{"compound": "wulfenite (PbMoO4)", "space_group": "I41/a", "system": "(001) surface", "method": "r2SCAN", "surface energy γ [J m-2]": 0.32}
{"compound": "TiW3P4", "space_group": "Pm", "system": "(011) surface", "method": "r2SCAN", "surface energy γ [J m-2]": 1.69}
{"compound": "orthorhombic Mg4NiIn", "space_group": "Immm", "system": "(001) face, no spin", "method": "r2SCAN", "surface energy γ [J m-2]": 0.75}
{"compound": "monoclinic RaY2F8", "space_group": "C2/m", "system": "(021) face", "method": "r2SCAN", "surface energy γ [J m-2]": 0.64}
{"compound": "tetragonal Si2BP", "space_group": "I-42d", "system": "(114) face", "method": "r2SCAN+rVV10", "remark": "may be polar", "surface energy γ [J m-2]": 1.94}
{"compound": "PrPd2Ga3", "space_group": "P6/mmm", "system": "(11-21) surface", "method": "r2SCAN", "surface energy γ [J m-2]": 1.26}
{"compound": "Ba2BiScO6", "space_group": "Fm-3m", "system": "(210) surface", "method": "r2SCAN", "surface energy γ [J m-2]": 1.23}
{"compound": "hexagonal Hf5ZnSb3", "space_group": "P6_3/mcm", "system": "(10-10) face", "method": "r2SCAN+rVV10", "surface energy γ [J m-2]": 1.45}
{"compound": "tetragonal Ti3Pd4", "space_group": "I4/mmm", "system": "(112) face", "method": "r2SCAN", "surface energy γ [J m-2]": 1.73}
{"compound": "monoclinic Ni3Cu13", "space_group": "C2/m", "system": "(100) face, no spin", "method": "r2SCAN", "surface energy γ [J m-2]": 1.70}
{"compound": "hexagonal PrNiZn", "space_group": "P-62m", "system": "(20-21) face, no spin", "method": "r2SCAN", "surface energy γ [J m-2]": 1.13}
{"compound": "monoclinic Mg2NiTa2O8", "space_group": "C2/m", "system": "(42-1) face", "method": "r2SCAN", "surface energy γ [J m-2]": 1.07}
{"compound": "tetragonal Ga2GeSe", "space_group": "I-42d", "system": "(110) face", "method": "r2SCAN+rVV10", "surface energy γ [J m-2]": 0.76}
{"compound": "A15 Cr3Si", "system": "(310) face", "method": "r2SCAN", "surface energy γ [J m-2]": 2.54}
{"compound": "hexagonal La2Si3O9", "space_group": "P6_3/m", "system": "(11-21) face", "method": "r2SCAN", "surface energy γ [J m-2]": 1.01}
{"compound": "orthorhombic NbPt2", "space_group": "Immm", "system": "(013) face", "method": "r2SCAN", "surface energy γ [J m-2]": 2.30}
{"compound": "orthorhombic Ag2Au3Zn3", "space_group": "Immm", "system": "(114) face", "method": "PBEsol", "surface energy γ [J m-2]": 0.98}
{"compound": "MgAg3Sn", "space_group": "Cmcm", "system": "(111) surface", "method": "r2SCAN", "surface energy γ [J m-2]": 0.77}
{"compound": "zircon (ZrSiO4)", "system": "(110) face", "method": "r2SCAN", "surface energy γ [J m-2]": 1.41}
{"compound": "PdIn6Sn2", "space_group": "Amm2", "system": "(010) surface", "method": "r2SCAN+rVV10", "surface energy γ [J m-2]": 0.58}
{"compound": "tetragonal Zn2SiSe4", "space_group": "I-42m", "system": "(211) face", "method": "r2SCAN+rVV10", "surface energy γ [J m-2]": 0.57}
{"compound": "Sr2CdSbP", "space_group": "Cmc21", "system": "(150) surface", "method": "r2SCAN+rVV10", "surface energy γ [J m-2]": 0.80}
{"compound": "triclinic Ca2V2O7", "space_group": "P-1", "system": "(001) face", "method": "r2SCAN", "surface energy γ [J m-2]": 0.51}
{"compound": "monoclinic BeSnAsP", "space_group": "Cc", "system": "(31-2) face", "method": "r2SCAN", "surface energy γ [J m-2]": 0.93}